formula; space group; functional; result
LaLuTe3; P21/m; r2SCAN+rVV10; "calculated density 6.95 g cm⁻³; energy relative to competing phases 14 meV/atom; cohesive energy Ec 4.98 eV per atom"
Ni2SnRuO6; Pmn21; r2SCAN+U+rVV10; "calculated density 6.91 g cm⁻³; energy relative to competing phases 56 meV/atom; density of states at the Fermi level 0.14 per eV per atom"
Cs2LaF5; Pnma; r2SCAN; "calculated density 4.76 g cm⁻³; energy relative to competing phases -6 meV/atom; cohesive energy Ec 4.92 eV per atom"
SrZnTe2; Cc; r2SCAN; "calculated density 5.10 g cm⁻³; energy relative to competing phases 38 meV/atom; cohesive energy Ec 3.22 eV per atom"
Bi2SbTe5; R3m; r2SCAN+rVV10; "calculated density 7.15 g cm⁻³; energy relative to competing phases 19 meV/atom; cohesive energy Ec 2.74 eV per atom; density of states at the Fermi level 0.22 per eV per atom"
Mg3MoN4; P-1; r2SCAN; "calculated density 4.39 g cm⁻³; cohesive energy Ec 4.43 eV per atom"
KBa2SrCrTiRu2O12; P21/m; r2SCAN; "calculated density 5.75 g cm⁻³; energy relative to competing phases 32 meV/atom; cohesive energy Ec 5.50 eV per atom"
Gd2IrO5; P21/c; r2SCAN; "calculated density 10.02 g cm⁻³; energy relative to competing phases 82 meV/atom; cohesive energy Ec 6.29 eV per atom; density of states at the Fermi level 0.30 per eV per atom"
GdWB4; P6/mmm; r2SCAN; "calculated density 10.48 g cm⁻³; energy relative to competing phases 156 meV/atom; cohesive energy Ec 6.57 eV per atom; density of states at the Fermi level 0.26 per eV per atom"
CrCoNiCuH4; Cm; r2SCAN; "calculated density 7.10 g cm⁻³; energy relative to competing phases 94 meV/atom; cohesive energy Ec 3.18 eV per atom; density of states at the Fermi level 0.22 per eV per atom"
Ni2PdSnO5; P1; r2SCAN+U+rVV10; "calculated density 6.76 g cm⁻³; energy relative to competing phases 203 meV/atom"
Ni2Rh2O5; C2/c; r2SCAN+U; "calculated density 7.42 g cm⁻³; energy relative to competing phases 109 meV/atom"